We ran RPBE//r2SCAN+rVV10 on the reaction Al-O-H* + ZrCl4 → Al-O-ZrCl3* + HCl (next cycle's ligand exchange; following O-H* + AlMe3 → O-AlMe2* + CH4 and then O-AlMe2* + H2O → O-AlMe(OH)* + CH4 and then O-AlMe(OH)* + H2O → O-Al(OH)2* + CH4; the grafted Al is bonded to one O and one OH of the surface) on α-cristobalite SiO2(101) surface with 4.9 single silanol groups/nm² (A_cell = 1.63 nm²) (remark: not checked against measurements; the starting surface has a lower form) and found that its adsorption energy E_ads of the reactant (negative = exothermic) is -0.38 eV, its energy of reaction ΔE_r (reactants and products both separated) is 0.21 eV, its reaction energy at the best site found, after byproduct desorption and relative to the separated reactants is 0.16 eV, its reaction energy from isolated reactants to adsorbed products (before desorption) is 0.28 eV and its energy of desorption of the volatile reaction product is -0.07 eV.
When the reaction O-H* + AlCl3 → O-AlCl2* + HCl (first ligand exchange) on hydroxylated monoclinic-phase HfO2 (001), bridging OH site density 7.6 per nm² (in-plane supercell area 1.06 nm²) is calculated with rev-vdW-DF2//r2SCAN+rVV10 (remark: not checked against measurements), the E_ads before reaction (negative = bound) is -2.52 eV, the E_rxn (separated products vs. separated reactants) is -1.73 eV, the E(separated products, best site found) − E(separated reactants) is -2.18 eV, the reaction energy from separated reactants to adsorbed products, before desorption is -2.18 eV and the desorption energy of the volatile product is 0.46 eV.